Formula & Symmetry & Case & Method & Remark & Result \\
\hline
GaCsS$_{2}$-mC16 & C2/c & - & r2SCAN+rVV10 & - & lattice thermal conductivity in its best direction at 300 K by the Boltzmann equation in r2SCAN 3.82 W/(m K) \\
CuAu-ordered AlInAs$_{2}$ & P$\bar{4}$m2 & temperature: 300, mass of: Al, mass: 69.7 & Boltzmann equation in r2SCAN, with Al's mass set to 69.7 & - & share of the lattice thermal conductivity that is tunnelling between modes at 300 K by the Boltzmann equation in r2SCAN, with one element's mass changed 0.19 %; share of the heat-carrying phonons' scattering that is by four-phonon collisions at 300 K by the Boltzmann equation in r2SCAN, with one element's mass changed 10.0 %; free path beyond which half of the heat is carried at 300 K by the Boltzmann equation in r2SCAN, with one element's mass changed 202.7 nm; lattice thermal conductivity along a at 300 K by the Boltzmann equation in r2SCAN, with one element's mass changed 23.69 W/(m K); lattice thermal conductivity along b at 300 K by the Boltzmann equation in r2SCAN, with one element's mass changed 23.69 W/(m K); lattice thermal conductivity along c at 300 K by the Boltzmann equation in r2SCAN, with one element's mass changed 19.21 W/(m K) \\
Hf$_{3}$MgN$_{4}$ & I4/mmm & - & r2SCAN, from the Fermi surface & - & mean plasma frequency 6.10 eV \\
Hg$_{2}$Th$_{3}$C & Pmmn & - & GGA-PBEsol & - & magnetic moment 0.00 μB/atom \\
Hf4TaN5 & I4/m & - & r²SCAN & - & volume 11.4 Å³/atom \\
Pb$_{2}$BeMgAs$_{4}$ & I$\bar{4}$ & - & r2SCAN+rVV10 & without spin-orbit coupling & calculated band gap 0.08 eV \\
GeSiS$_{3}$ & P2$_{1}$/c & - & r²SCAN & - & shear modulus 10 GPa; Young's modulus 24 GPa \\
Sc6Te2S & P21/c & (10-1) surface & r²SCAN & - & work function 2.80 eV \\
Nb$_{2}$Ca$_{3}$O$_{8}$ & R$\bar{3}$m & - & r²SCAN & - & volume 14.4 Å³/atom \\
NOCl (nitrogen oxychloride) & P2$_{1}$/m & - & optB86b-vdW & - & volume 17.5 Å³/atom \\
HgAg$_{2}$SiSeS$_{3}$ & Pmn2$_{1}$ & - & G0W0@r2SCAN & - & electrons' onset of fast impact ionisation by G0W0 6.82 eV; holes' onset of fast impact ionisation by G0W0 5.1 eV; lifetime of electrons 15 eV above the conduction bottom by G0W0 0.69 fs; calculated band gap by G0W0, as the ionisation rates use it 1.53 eV \\
BeMgGe$_{2}$As$_{4}$ & I$\bar{4}$ & - & B3LYP & - & calculated band gap 1.50 eV \\